When Mn2RuPtP2 (Pmn21) is calculated with PBEsol, the total magnetic moment per atom is 1.0 μB/atom.
When a 2D form of VCr3O4Br4 is calculated with PBE (remark: doubtful), the total magnetic moment per atom is 0.9 μB/atom.
We ran WC on the (001) surface of B20 MnSi (P213) (8.9 Å film) and found that its total magnetic moment per atom is 0.8 μB/atom.
When the (10-10) face of RhCo (P63/mmc) (film 6.8 angstroms in thickness) is calculated with vdW-DF2, the total magnetic moment per atom is 1.2 μB/atom.
When a (111) film of MnPt3 (about 9 Å thick) is calculated with PBE, the total magnetic moment per atom is 1.1 μB/atom.
We ran PBE on Na2CoFeF6 (C2/m) and found that its total magnetic moment per atom is 0.7 μB/atom.
We ran PBEsol on Ti5NiBPb2 (Amm2) and found that its total magnetic moment per atom is 0.2 μB/atom.
We ran r2SCAN+rVV10 on the (11-20) face of Co3Si2 (P-6m2) (film 7.5 angstroms in thickness) and found that its total magnetic moment per atom is 0.6 μB/atom.
When the (11-20) face of CoFe (P-6m2) (film 3.7 angstroms in thickness) is calculated with PBE (remark: not the ground state), the total magnetic moment per atom is 2.3 μB/atom.
When the (110) face of FePtNi2 (Pmmm) (film 4.2 angstroms in thickness) is calculated with PBEsol, the total magnetic moment per atom is 1.2 μB/atom.
When a (100) thin film of Li2VO2F (lithium vanadium oxyfluoride) (film thickness ~9 Å, plane indexed on the ordered lattice, Ni replacing the outermost V atoms) is calculated with HSEsol, the total magnetic moment per atom is 0.2 μB/atom.
When the (100) face of CrFe4 (C2/m) (film 11.4 angstroms in thickness) is calculated with PBEsol, the total magnetic moment per atom is 1.7 μB/atom.